formula  case  functional  remark  shortest Ni–Si bond length between adsorbate and surface [Å]  shortest bond between an Ni atom of the adsorbate and an Ni atom of the surface [Å]  shortest Cl–Si bond length between adsorbate and surface [Å]  adsorbate Ni–Cl bond length [Å]
NiCl adsorbed on Ni/Si-terminated NiSi(111) precovered with 2.6 H per nm²  1.16 nm² cell  rev-vdW-DF2  the layer rearranges into a higher form than its reference, and a lower one may exist  2.23  2.50  2.22  2.31